At the ωB97M-V//ωB97X-D3(BJ) level, gaseous YEt2(OH) (name: diethyl(hydroxo)yttrium) shows a C 2p contribution to the orbital from which the electron is removed in vertical ionisation of 70 %, an Y 4d contribution to the orbital from which the electron is removed in vertical ionisation of 11 %, a H 1s contribution to the orbital from which the electron is removed in vertical ionisation of 7 %, a C 2s contribution to the orbital from which the electron is removed in vertical ionisation of 5 % and an RMS radius of the orbital vacated by vertical ionization of 2.2 Å.
According to ωB97M-V//ωB97X-D3(BJ), gaseous BMe2(hfac) (name: (hexafluoroacetylacetonato)dimethylborane) has a C 2p contribution to the orbital from which the electron is removed in vertical ionisation of 55 %, an O 2p contribution to the orbital from which the electron is removed in vertical ionisation of 31 %, a B 2p contribution to the orbital from which the electron is removed in vertical ionisation of 5 % and an RMS radius of the orbital vacated by vertical ionization of 2.0 Å.